DFT results

At the PBE0-D3(BJ)//ωB97X-D3(BJ) level, gaseous MoI4 (remark: the singlet is spin-contaminated, so the true gap may be twice this) shows an ES − ET of 33.5 kJ/mol. At the PBE0-D3(BJ)//ωB97X-D3(BJ) level, gaseous Ni(NH2NH)Cl (remark: a ground state's spin is unsure) shows an ES − ET of 7.5 kJ/mol. At the PBE0-D3(BJ)//ωB97X-D3(BJ) level, gaseous NiH(acac) (acac: acetylacetonate) (remark: the singlet is spin-contaminated, so the true gap may be twice this) shows an ES − ET of 30.5 kJ/mol. At the r2SCAN-D4//ωB97X-D3(BJ) level, gaseous Co(CH3)(CO)2 (remark: the singlet is spin-contaminated, so the true gap may be twice this) shows an ES − ET of 18.9 kJ/mol. At the ωB97M-V//ωB97X-D3(BJ) level, gaseous Mo(N(CH3)2)Cl3 (remark: the singlet is spin-contaminated, so the true gap may be twice this) shows an ES − ET of 28.0 kJ/mol. At the r2SCAN-D4//ωB97X-D3(BJ) level, gaseous WOCl2 (remark: the singlet is spin-contaminated, so the true gap may be twice this; strong spin-orbit coupling is left out) shows an ES − ET of 11.4 kJ/mol. At the ωB97M-V//ωB97X-D3(BJ) level, gaseous RhO(acac)(CO) (acac: acetylacetonate) (remark: the singlet is spin-contaminated, so the true gap may be twice this) shows an ES − ET of 32.0 kJ/mol. At the PW6B95-D3(BJ)//ωB97X-D3(BJ) level, gaseous Ni(EtCp)2 (remark: the singlet is spin-contaminated, so the true gap may be twice this) shows an ES − ET of 38.4 kJ/mol. At the PBE0-D3(BJ)//ωB97X-D3(BJ) level, gaseous W(HCOO)(OH)Cl2 (remark: the singlet is spin-contaminated, so the true gap may be twice this; strong spin-orbit coupling is left out) shows an ES − ET of 33.2 kJ/mol. At the ωB97M(2)//PBE0-D3(BJ) level, gaseous IrBr3 (remark: a ground state's spin is unsure) shows a ΔES–T (E_singlet − E_triplet) of 8.2 kJ/mol and an energy of the quintet relative to the triplet of 39.5 kJ/mol. According to r2SCAN-D4//ωB97X-D3(BJ), gaseous NiH(tmeda)Cl (tmeda: tetramethylethylenediamine) (remark: a ground state's spin is unsure) has an ES − ET of -13.3 kJ/mol. At the PW6B95-D3(BJ)//ωB97X-D3(BJ) level, gaseous Mo(NH2O)(OH)Br2 (remark: the singlet is spin-contaminated, so the true gap may be twice this) shows an ES − ET of 32.1 kJ/mol. At the r2SCAN-D4//ωB97X-D3(BJ) level, gaseous Ir(EtCp)(CO) (remark: the singlet is spin-contaminated, so the true gap may be twice this; strong spin-orbit coupling is left out) shows an ES − ET of 9.1 kJ/mol. At the r2SCAN-D4//ωB97X-D3(BJ) level, gaseous IrO(acac)(CO) (acac: acetylacetonate) (remark: the singlet is spin-contaminated, so the true gap may be twice this; strong spin-orbit coupling is left out) shows an ES − ET of 25.1 kJ/mol. At the PW6B95-D3(BJ)//ωB97X-D3(BJ) level, gaseous PtHF5 (remark: the singlet is spin-contaminated, so the true gap may be twice this; a species has a lower, rearranged form; strong spin-orbit coupling is left out) shows an ES − ET of 27.7 kJ/mol. According to PW6B95-D3(BJ)//ωB97X-D3(BJ), gaseous W(SiH3O)(OH)Cl2 (remark: strong spin-orbit coupling is left out) has an ES − ET of 17.5 kJ/mol. At the r2SCAN-D4//ωB97X-D3(BJ) level, gaseous Mo(CH3CH(CH3)O)Cl3 (remark: the singlet is spin-contaminated, so the true gap may be twice this) shows an ES − ET of 41.1 kJ/mol. At the r2SCAN-D4//ωB97X-D3(BJ) level, gaseous Co(HCOO)(CO)2 (remark: the singlet is spin-contaminated, so the true gap may be twice this) shows an ES − ET of 6.0 kJ/mol. At the r2SCAN-D4//PBE0-D3(BJ) level, gaseous Mo(OiPr)4 (remark: a ground state's spin is unsure) shows a ΔES–T (E_singlet − E_triplet) of 13.2 kJ/mol. According to ωB97M(2)//PBE0-D3(BJ), gaseous Co(acac)(C4H6) (C4H6: butadiene, acac: acetylacetonato) (remark: a ground state's spin is unsure) has a ΔES–T (E_singlet − E_triplet) of -80.0 kJ/mol. According to PBE0-D3(BJ)//ωB97X-D3(BJ), gaseous Mo(SiH3O)2I2 (remark: the singlet is spin-contaminated, so the true gap may be twice this) has an ES − ET of 30.8 kJ/mol. At the ωB97M-V//ωB97X-D3(BJ) level, gaseous Rh(HCOO)Cl2 shows an ES − ET of 9.7 kJ/mol. According to ωB97M-V//ωB97X-D3(BJ), gaseous Mo(OH)2Br2 (remark: the singlet is spin-contaminated, so the true gap may be twice this) has an ES − ET of 36.2 kJ/mol. At the PBE0-D3(BJ)//ωB97X-D3(BJ) level, gaseous CuH(CH3)Cl (remark: the singlet is spin-contaminated, so the true gap may be twice this; a species has a lower, rearranged form) shows an ES − ET of 14.4 kJ/mol. At the PBE0-D3(BJ)//ωB97X-D3(BJ) level, gaseous RhO(acac) (acac: acetylacetonate) (remark: the singlet is spin-contaminated, so the true gap may be twice this) shows an ES − ET of 24.0 kJ/mol. At the r2SCAN-D4//ωB97X-D3(BJ) level, gaseous Ni(CH3)Cl (remark: the singlet is spin-contaminated, so the true gap may be twice this) shows an ES − ET of 31.2 kJ/mol. At the PW6B95-D3(BJ)//ωB97X-D3(BJ) level, gaseous CuOCl (remark: the singlet is spin-contaminated, so the true gap may be twice this) shows an ES − ET of 39.4 kJ/mol. According to PBE0-D3(BJ)//ωB97X-D3(BJ), gaseous W(OH)2Cl2 (remark: strong spin-orbit coupling is left out) has an ES − ET of 34.7 kJ/mol. According to ωB97M-V//ωB97X-D3(BJ), gaseous Ir(MeCp) (remark: strong spin-orbit coupling is left out) has an ES − ET of 32.2 kJ/mol. According to PW6B95-D3(BJ)//ωB97X-D3(BJ), gaseous Mo(SiCl3)Cl3 (remark: the singlet is spin-contaminated, so the true gap may be twice this) has an ES − ET of 32.5 kJ/mol. According to PBE0-D3(BJ)//ωB97X-D3(BJ), gaseous CoOCp(CO) (remark: the singlet is spin-contaminated, so the true gap may be twice this; a species has a lower, rearranged form) has an ES − ET of 25.6 kJ/mol. At the PW6B95-D3(BJ)//ωB97X-D3(BJ) level, gaseous Rh(acac)(NH2)2 (acac: acetylacetonate) (remark: the singlet is spin-contaminated, so the true gap may be twice this) shows an ES − ET of 17.6 kJ/mol.